{"formula": "niobium monosulfide (NbS)", "sg": "P-6m2", "xc": "PBEsol", "shear elastic modulus [GPa]": 108, "Young's modulus of elasticity [GPa]": 275}
{"formula": "rosiaite-type strontium metaantimonate", "xc": "HSE06", "maximum directional lattice thermal conductivity κ_lat at room temperature (BTE with HSE06 force constants) [W m⁻¹ K⁻¹]": 13.61}
{"formula": "Ga2Fe5Si", "sg": "I4/mmm", "case": "j: 0.3, double counting: fixed, bands: r2scan, kelvin: 600", "xc": "r2SCAN+DMFT at 600 K with J = 0.3 eV and a fixed double counting", "remark": "with mostly assumed scattering", "paramagnetic-state electron thermal conductivity at 600 K from dynamical mean-field theory [W m⁻¹ K⁻¹]": 21.7}
{"formula": "GdBiTe3", "sg": "R3m", "xc": "Boltzmann equation in r2SCAN+rVV10", "ratio of coherence conductivity κ_c to total lattice thermal conductivity κ_L at room temperature (BTE with the r2SCAN functional) [%]": 2.22, "mean relative phonon linewidth at room temperature (dispersion-corrected r2SCAN) [%]": 1.6}
{"formula": "PKU-5 (Al4B6O15)", "xc": "HSE06", "magnetic moment per atom [μB/atom]": 0.00}
{"formula": "thortveitite (Sc2Si2O7)", "sg": "C2/m", "xc": "r2SCAN with the gap of HSE06, with independent particles", "max. principal optical refractive index extrapolated to zero photon energy": 1.78, "Wemple–DiDomenico oscillator energy [eV]": 11.5}
{"formula": "TiAg3Te4", "sg": "P-43m", "xc": "r2SCAN+rVV10", "volume per atom [Å^3/atom]": 32.0}
{"formula": "Pb2Sb2Te5", "sg": "P-3m1", "xc": "HSE06+D3", "volume per atom [Å^3/atom]": 31.2}
{"formula": "tribarium silicate (Ba3SiO5)", "sg": "I4/mcm", "xc": "r2SCAN", "lattice contribution to the thermal conductivity along a at room temperature (Boltzmann transport, r2SCAN functional) [W m⁻¹ K⁻¹]": 1.47, "component of the lattice thermal conductivity tensor along b at room temperature (DFT-r2SCAN, BTE) [W m⁻¹ K⁻¹]": 1.47, "κ_L along c at room temperature (r2SCAN-BTE) [W m⁻¹ K⁻¹]": 1.32, "MFP below which phonons contribute 50% of κ_lat at room temperature (r²SCAN, BTE) [nm]": 2.1, "isotope-pure κ_ph at room temperature, averaged over directions (BTE, r2SCAN) [W m⁻¹ K⁻¹]": 1.42, "four-phonon scattering rate of heat-carrying phonons normalized to their total rate at room temperature (Boltzmann equation, r2SCAN functional) [%]": 24.4}
{"formula": "ZnSO4", "sg": "Pnma", "case": "(021) surface", "xc": "r2SCAN", "surface formation energy [J/m²]": 0.53}
{"formula": "SnCdCu2SeS3", "sg": "Cm", "xc": "HSE06+D3", "computed smallest valence-to-conduction band separation at the same k-point [eV]": 1.16, "ρ [g/cm³]": 5.19, "formation energy ΔE_cp relative to the most competing phases [meV/atom]": 2}
{"formula": "(001) PdNi3Si4 surface", "sg": "P21/m", "case": "spin-unpolarized", "xc": "r2SCAN", "surface formation energy [J/m²]": 1.68}
{"formula": "SnCs2P2", "sg": "Ibam", "case": "gap: HSE06, wavelength: 589, thickness: 500", "xc": "r2SCAN with independent particles and HSE06's gap", "polarization-dependent absorption edge shift [eV]": 0.07, "α at λ = 589 nm [per μm]": 0.00, "photovoltaic efficiency limit for an absorber thickness of 500 nm [%]": 10.0, "independent-particle electronic dielectric constant": 5.75}
{"formula": "VSbO5", "sg": "C2/c", "xc": "Meep, on r2SCAN+U with the gap of HSE06", "wire-grid polarizer extinction ratio at 248 nm [dB]": 14.5, "TM transmittance of the wire-grid polarizer at 248 nm [%]": 61}
{"formula": "TaTi2Ge2", "sg": "P4/mbm", "xc": "r2SCAN, from the Fermi surface", "mean intraband plasma frequency [eV]": 3.34}
{"formula": "Fe4Bi3GdO12", "sg": "Pm", "xc": "r2SCAN", "volume per atom [Å^3/atom]": 11.8}